r²SCAN run on RbHgSbSe3 in P21/c, monoclinic, aluminum on the mercury site, 1 in 4 finished: calculated HOMO-LUMO energy gap ΔEHL = 0.000 eV
DD-RSH-CAM run on β-BiTaO4, lithium on the bismuth site (site 2 of 2), 1 in 4 finished: calculated HOMO-LUMO energy gap ΔEHL = 2.465 eV
HSEsol run on SmSeO3Cl in Pnma, Y substituting for Sm, 1 in 4 finished: calculated HOMO-LUMO energy gap ΔEHL = 3.736 eV, net spin magnetic moment per cell = 15 μ_B, largest single-site spin moment (m_max) = 4.877 μ_B
r2SCAN+rVV10 run on Bi3Te2Se in P-3m1, In substituting for Bi (site 2 of 3), 1 in 18 finished: calculated HOMO-LUMO energy gap ΔEHL = 0.000 eV
HSE run on CuGeO3, lithium on the copper site in a sheet, 1 in 6 finished: calculated HOMO-LUMO energy gap ΔEHL = 0.858 eV, net spin magnetic moment per cell = 4 μ_B, largest single-site spin moment (m_max) = 0.760 μ_B
AM05 run on tetragonal double perovskite Sr2ZnWO6, scandium on the strontium site, 1 in 6 finished: calculated HOMO-LUMO energy gap ΔEHL = 0.000 eV
WC run on K16BC15 in P2, monoclinic finished: calculated HOMO-LUMO energy gap ΔEHL = 0.933 eV
N12 run on BaCuN in P42/mmc, tetragonal, neutral vacant barium site, 24-atom cell finished: calculated HOMO-LUMO energy gap ΔEHL = 0.000 eV
GGA-PBEsol run on La7Rh3 in P63mc, hexagonal, nickel on the rhodium site, 1 in 12 (remark: doubtful: the moment doesn't fit the electron count, so bands are partly filled on this k-mesh) finished: calculated HOMO-LUMO energy gap ΔEHL = 0.000 eV
DD-RSH-CAM run on 6H-SiC in P63mc, hexagonal, lithium on the silicon site (site 1 of 3), 1 in 24 finished: calculated HOMO-LUMO energy gap ΔEHL = 0.000 eV, largest single-site spin moment (m_max) = 0.275 μ_B
HISS run on Ra2LaOsO6 in Fm-3m, neutral Cu interstitial, 30-atom cell (remark: not the ground state) finished: calculated HOMO-LUMO energy gap ΔEHL = 0.000 eV, net spin magnetic moment per cell = 8 μ_B, largest single-site spin moment (m_max) = 1.729 μ_B
HISS run on Cu2HgSnTe4 in I-42m, tetragonal, chromium on the tin site, 1 in 4 (remark: doubtful: the moment doesn't fit the electron count, so bands are partly filled on this k-mesh) finished: calculated HOMO-LUMO energy gap ΔEHL = 0.000 eV, net spin magnetic moment per cell = 2.25 μ_B, largest single-site spin moment (m_max) = 3.620 μ_B
DD-r2SCANH run on CsTlCl2 in R3m, rhombohedral, cadmium on the thallium site, 25% Cd finished: calculated HOMO-LUMO energy gap ΔEHL = 3.025 eV, net spin magnetic moment per cell = 1 μ_B, largest single-site spin moment (m_max) = 0.343 μ_B
DSH run on SrZrO3 in C2/m, monoclinic, neutral vacant zirconium site, 40-atom cell finished: calculated HOMO-LUMO energy gap ΔEHL = 2.424 eV, net spin magnetic moment per cell = 4 μ_B, largest single-site spin moment (m_max) = 0.939 μ_B
MS1 run on NaAg3TiTe4 in P-43m, cubic, mercury on the silver site, 1 in 12 finished: calculated HOMO-LUMO energy gap ΔEHL = 0.496 eV
N12-SX run on Li2VF6 in P42/mnm, tetragonal finished: calculated HOMO-LUMO energy gap ΔEHL = 3.445 eV, largest single-site spin moment (m_max) = 0.929 μ_B
LAK run on Ag2AlGaTe4 in I-4, tetragonal, germanium on the aluminum site, 1 in 4 finished: calculated HOMO-LUMO energy gap ΔEHL = 0.000 eV
WC run on Pb3SnSeTe3 in R3m, rhombohedral, antimony on the tellurium site (site 1 of 3), 1 in 12 finished: calculated HOMO-LUMO energy gap ΔEHL = 0.000 eV
HSE run on orthorhombic LaTaO4, molybdenum on the lanthanum site, 1 in 4 finished: calculated HOMO-LUMO energy gap ΔEHL = 2.438 eV, net spin magnetic moment per cell = 3 μ_B
HSE run on VNICl3, sulfur on the chlorine site (site 3 of 3) in a sheet, 16.7% S finished: calculated HOMO-LUMO energy gap ΔEHL = 0.000 eV
MS2 run on Pt3Se4Te2, vanadium on the platinum site (next to 3 Se and 3 Te) in a sheet, 1 in 9 finished: calculated HOMO-LUMO energy gap ΔEHL = 0.212 eV
GGA-PBEsol run on InGaS3 in P61, Ru substituting for In, 1 in 6 finished: calculated HOMO-LUMO energy gap ΔEHL = 0.000 eV
WC run on SrCaSn2O6 in Pmn21, orthorhombic, nitrogen on the oxygen site (site 4 of 4), 1 in 24 finished: calculated HOMO-LUMO energy gap ΔEHL = 0.403 eV
PBEsol+U run on CoPSe in P21/c, monoclinic, sulfur on the phosphorus site, 1 in 8 finished: calculated HOMO-LUMO energy gap ΔEHL = 0.000 eV
DFT-LDA run on Ga4Al4AsSb7 in P1, triclinic, neutral gallium antisite on the aluminum site (site 4 of 4), 32-atom cell finished: calculated HOMO-LUMO energy gap ΔEHL = 0.154 eV
AM05 run on Ca4ZnSn2 in R-3m, rhombohedral finished: calculated HOMO-LUMO energy gap ΔEHL = 0.000 eV
DFT-LDA run on Pb5Sn2S5Se2 in Cm, monoclinic finished: calculated HOMO-LUMO energy gap ΔEHL = 0.045 eV
GGA-PBEsol run on Ca2NiTe4O10Cl2 in P-1, triclinic, bismuth on the tellurium site (4-fold site), 1 in 8 finished: calculated HOMO-LUMO energy gap ΔEHL = 0.250 eV
GGA-PBEsol run on chalcopyrite CdSnAs2 in I-42d, tetragonal, bismuth on the arsenic site, 1 in 16 finished: calculated HOMO-LUMO energy gap ΔEHL = 0.000 eV
HSE run on Sc2In2AlN5 in R-3m, rhombohedral, titanium on the scandium site, 1 in 8 finished: calculated HOMO-LUMO energy gap ΔEHL = 0.000 eV
r²SCAN run on MgMn5O8 in I-4m2, tetragonal, rhenium on the manganese site (site 1 of 2), 1 in 10 (remark: not the ground state; doubtful) finished: calculated HOMO-LUMO energy gap ΔEHL = 0.000 eV
r2SCAN+D3(BJ)-ATM run on Th3P4-type Zr3N4, ruthenium on the zirconium site, 1 in 12 finished: calculated HOMO-LUMO energy gap ΔEHL = 0.167 eV